Computed values

With DFT (LDA), we obtain for rhombohedral MnCr<sub>3</sub>Si<sub>4</sub> [R3] ((0001) in-plane biaxial strain of -1.6%) a lattice strain perpendicular to the (0001) planes of 1.134 %. Calculations on orthorhombic Ni<sub>3</sub>Lu<sub>2</sub>Ge<sub>5</sub> [Ibam] with DFT-PBE yield a cell volume per atom of 16.3 A^3/atom. With DFT-r2SCAN, we obtain for an ultrathin sheet of ordered W<sub>0.5</sub>Mo<sub>0.5</sub>Te<sub>2</sub> (biaxially strained in plane by -0.8%) a m<sub>h</sub>* (harmonic average over directions) of 0.506 m_e, a strain energy E<sub>s</sub> of 1.788 meV/atom and a mean in-plane stress (σ<sub>xx</sub> + σ<sub>yy</sub>)/2 (negative in compression) of -0.915 N/m. With PBEsol+D3(BJ), we obtain for trigonal HgCdMgSe<sub>3</sub> [P3m1] a G<sub>H</sub> of 13.73 GPa, an aggregate Young's modulus Y (VRH) of 37.99 GPa, an elastic constant C<sub>11</sub> of 79.38 GPa, an elastic constant C<sub>12</sub> of 46.49 GPa and an elastic constant C<sub>13</sub> of 39.73 GPa.